Simulation summary

According to SCAN, the neutral point defect Li$_{i}$ in cubic barium zirconate in Pm$\bar{3}$m (40-site supercell, all Δμ = 0 relative to the elemental phases) (remark: doubtful: it includes the strain energy of another functional's geometry) has a defect formation energy of 1.67 eV.

According to HSE06@PBE, a (100) slab of Al2 In1 P3 in I$\bar{4}$m2 (7.9 Å thick film) has an ionization energy of 5.95 eV.

At the LAK level, a (010) slab of Bi1 Ge2 Sb1 Te5 in Cm (12.1 Å thick film) shows an electron affinity of 3.94 eV.

According to DFT-LDA, the (10-10) surface of wurtzite CdS in P63mc (14.6 Å film) has a calculated band gap of 1.48 eV. Experiment gives bulk CdS (greenockite, P63mc) a band gap of 2.4 eV.

According to DFT-LDA, a two-dimensional (2D) nanosheet of Se4 Sn1 Ti1 in P2/m (1L) has a work function of 5.96 eV.

At the GGA-PBEsol level, the (001) surface of MgO in Fm-3m (4.2 Å film) shows an ionization energy of 5.32 eV. Measurements on MgO (Fm-3m) find an ionisation energy of 9.1 eV (UPS).

According to GGA-PBE, a (110) slab of rutile magnesium fluoride (16.4 Å thick film) has an ionization energy of 8.83 eV.

According to GGA-PBEsol, ZrSn3AsTe7 in R-3m (middle pair) has a shortest distance between the two As atoms of 5.654 Å.